Calculated properties

Crystal	System	Theory	Remark	Shift of the vacuum level by the adsorbate (relative to the adsorbate-free surface) [eV]
(101)-oriented α-cristobalite SiO2 with a single-silanol surface concentration of 4.9 × 10¹⁴ cm⁻²	adsorbed product of the step O-Hf(OEt)3* + H2O → O-Hf(OH)(OEt)2* + EtOH (earlier: Hf(OEt)4 monomer binds at O-H and loses OEt as EtOH), at a coverage of 0.61/nm²	r2SCAN on r2SCAN+rVV10 geometries	the product may have lower forms	-0.46